First-principles data

* Nb–V_O–Sr complex (threefold O site) in HfO2 at Δμ(O) = −2 eV: r2SCAN (Freysoldt) (remark: Fermi level 2 eV below the conduction edge) defect formation energy 3.00 eV